Calculated properties

ordered Rb₀.₅K₀.₅TlS (Pm) by SevenNet-0 (machine-learned potential) (remark: doubtful: it relaxed to a cell whose proportions differ from the given one's by over 8%) -> enthalpy of mixing ΔH_mix from the P3m1 end members RbTlS and KTlS 2.902 meV/atom